Crystal & Symmetry & Case & Theory & Result \\
\hline
Rb2KCuF6 & Fm-3m & - & r2SCAN & convex hull distance ΔE$_{hull}$ 0.0 meV atom⁻¹; atomisation energy per atom 3.73 eV/atom; mass density 3.84 g cm⁻³ \\
Al$_2$Ba$_2$GaPt & No. 99 & - & r2SCAN & color coordinate L* 80; CIE a* 2; b* value 4; CIELAB chroma C* 4 \\
Mn2Ni9Sn & P4/mmm & - & r2SCAN & μ_Mn 3.55 μ_B \\
B$_4$TaV & No. 191 & - & r2SCAN & slope of ln(magnetic moment) vs. ln(volume) 13.2; hydrostatic bulk modulus 265 GPa \\
Ir$_5$Nb$_4$Zn & No. 123 & 193Ir Mössbauer spectrum & r2SCAN & site-averaged isomer shift δ$_{IS}$ (rel. to Ir metal) 0.82 mm/s \\
K3Ag3Sb2 & R-3m & - & r²SCAN+rVV10 shifted to the HSE06 gap & static refractive index n(0) 2.94; electronic contribution to the dielectric constant 8.63; 589 nm refractive index 3.92; Δn (long-wavelength limit) 0.088; birefringence at a wavelength of 589 nm 0.058; direct absorption onset at α = 1 μm⁻¹ 1.67 eV \\
Ba$_2$FFeO$_3$ & No. 129 & - & r²SCAN+U & mean Bader charge on barium atoms 1.57 e; mean Bader charge on iron atoms 1.80 e; mean Bader charge on oxygen atoms -1.36 e; mean Bader charge on fluorine atoms -0.87 e \\
F$_2$FrHO$_6$S$_2$ & No. 15 & - & r²SCAN + spin-orbit coupling & VB spin splitting 0.00 meV; VB spin-splitting coefficient α 0.00 eV Å; CB spin splitting 0.00 meV; spin-splitting strength α in the conduction band 0.00 eV Å \\